F occupying the oxygen site in underdense a-InGaZnO4 (ρ = 5.24 g cm⁻³) (at an O site with original Ga–O bonds of 1.86 and 1.90 Å and Zn–O bonds of 2.03 and 2.27 Å) was studied in r²SCAN (remark: a learned potential made the glass; not checked against measurements; one site in one model; the ion has left its site, so it's more like an interstitial near a neutral vacancy), where its transition level below conduction band (+1/-1) equals -0.49 eV.
Within r²SCAN, a Zn atom (bonded to 4 O; 2.41 Å from the defect) at an O vacancy (charge +2; the missing O was bonded to 1 In, 1 Ga and 1 Zn; nearest metals Zn at 2.4 Å, Ga at 2.7 Å, In at 2.8 Å, Zn at 3.2 Å and Zn at 3.3 Å) in a-InGaZnO (In:Ga:Zn = 5:1:6) (remark: not checked against measurements; a learned potential made the glass; without the cell's charged background, about 0.2 eV higher per unit of positive charge; with the core hole its sign may differ) is found to have an initial-state Zn 1s binding-energy shift (relative to its element's mean in the defect-free film) of -0.05 eV and an initial-state Zn 1s binding-energy shift (relative to the same atom without the defect) of -0.01 eV.
HfIrGe (#62) (geometry optimized at the r²SCAN level, axis convention b < a < c) was studied in PBEsol + Boltzmann transport with a constant mean free path (remark: the same calculation in r2SCAN missed its lab check; the mean Hall coefficient's sign depends on the scattering that is assumed), where its ordinary weak-field Hall coefficient at 295 K (negative if electron-like) (field along a) equals -1.42 ×10⁻¹⁰ m³/C, its ordinary weak-field Hall coefficient at 295 K (negative if electron-like) (field along b) equals 0.930 ×10⁻¹⁰ m³/C, its ordinary weak-field Hall coefficient at 295 K (negative if electron-like) (field along c) equals 0.233 ×10⁻¹⁰ m³/C and its ordinary weak-field Hall coefficient at 295 K (negative if electron-like) (averaged over directions) equals -0.086 ×10⁻¹⁰ m³/C.
Within r2SCAN+rVV10, a C atom (in C2H5S; bonded to 3 H and C) of reacted EtSH (split into C2H5S (on Ta) and H (on Ta)) on clean Ta(110) (0.81 nm⁻² coverage) (remark: other products may be lower) is found to have a bond length C-H of 1.09 Å, a bond length C-C of 1.51 Å and a height above the adsorbate-free surface's top heavy atom of 4.0 Å.
the gas-phase dissociative electron attachment e⁻ + ZrMeF3 → ZrMeF2⁻ + F was studied in B2GP-PLYP-D3(BJ)//ωB97X-D3(BJ) (remark: not checked against measurements), where its thermochemical threshold energy at 0 K equals 6.03 eV.
the Ar + As system (two neutral atoms in free space) (energies in the center-of-mass system, classical scattering by the repulsive branch of the lowest state identified) was studied in scalar-relativistic r2SCAN (remark: not checked against measurements), where its momentum-transfer cross section (at 100 eV) equals 3.85 Å², its momentum-transfer cross section (at 300 eV) equals 2.22 Å², its momentum-transfer cross section (at 1000 eV) equals 1.08 Å² and its momentum-transfer cross section (at 3000 eV) equals 0.526 Å².
Within r2SCAN molecular dynamics, one impact of a neutral 25 eV Ar atom on Si(100)-(2×1) surface with all dimers doubly occupied by F (one per dimer atom) (incident along the normal, on a line that passes 1.31 Å from Si 2.5 Å below the top and 0.63 Å from Si 3.9 Å below the top, slab at 0 K, depths below the host's highest atom, negative above it) (remark: one trajectory, not a mean) is found to have a kinetic energy of the projectile (at 37.4 fs) of 22.17 eV, a kinetic energy of the projectile (at 43.9 fs) of 19.30 eV, a kinetic energy of the projectile (at 54.1 fs) of 12.63 eV, a kinetic energy of the projectile (at 69.5 fs) of 5.72 eV, a kinetic energy of the projectile (at 215.6 fs) of 0.16 eV and a kinetic energy of the projectile (at 377.6 fs) of 0.22 eV.
Within r2SCAN+rVV10, the etch step *HfBr2 + HBr(g) → *HfBr2-Br + H (on 1 O) (HBr splitting its H-Br bond; once the site has reacted with 2 HBr) on clean surface of amorphous HfO2 (surface unit cell of 1.19 nm²) (remark: not checked against measurements; a barrierless path may exist; a higher saddle may lie on the way; one patch of a glass that a learned potential made; other bonds change too; the product isn't quite the equation's) is found to have a reverse barrier of 1.47 eV.
ZnO (wurtzite), Li content 8.33% and Ga content 8.33% of cation sites (fully relaxed Zn40Li4Ga4O48 supercell, one special quasi-random structure) was studied in GGA-PBEsol (remark: not checked against measurements), where its static permittivity perpendicular to c (at fixed strain) equals 9.95 and its static permittivity along c (at fixed strain) equals 10.95.
Within RPBE//rev-vdW-DF2, SiF2N(CH3)2* → N(CH3)2* + SiF2* on Ni-terminated δ-Ni2Si(100) (b < a < c) is found to have an activation barrier from the adsorbed reactant of 1.26 eV.
Within PBE0-D3(BJ)//ωB97X-D3(BJ), dissociative ionization of gaseous NClBr into NBr + Cl⁺ + 2 e⁻ by electron impact (remark: not checked against measurements) is found to have a thermochemical threshold energy at 0 K of 15.10 eV.
Within rev-vdW-DF2 with spin-orbit coupling, a 5-layer stack of WSe2 in AbA BcB CbC AcA CbC stacking (sites lettered from the bottom, anions in capitals) (remark: not checked against measurements) is found to have a conduction band minimum relative to the vacuum above (at 0.56 of the way from Γ to K) of -4.126 eV, a share of the conduction band minimum on layer 1 from the bottom of 1 %, a share of the conduction band minimum on layer 2 from the bottom of 8 %, a share of the conduction band minimum on layer 3 from the bottom of 31 %, a share of the conduction band minimum on layer 4 from the bottom of 44 % and a share of the conduction band minimum on layer 5 from the bottom of 16 %.